Calculated properties

According to r2SCAN, hexagonal Hg₃Th [P6₃/mmc] has a modulus of elasticity in shear of 21 GPa and a tensile modulus of 58 GPa.

According to r2SCAN, orthorhombic Rh₃Li [Imm2] has a modulus of elasticity in shear of 92 GPa and a tensile modulus of 240 GPa.

At the r2SCAN+U level, triclinic Nb₈RhCo₇La₈Ca₈O₄₈ [P1] shows a modulus of elasticity in shear of 65 GPa and a tensile modulus of 171 GPa.

According to r2SCAN+U, monoclinic ZnCu₁₆Sr₇O₂₄ [Cm] has a modulus of elasticity in shear of 46 GPa and a tensile modulus of 121 GPa.